Simulation summary

* MgO: MgO with 1 C and 2 H added, and 1 Mg removed, in charge state +2, structure b68243: r²SCAN energy from the start -1.12 eV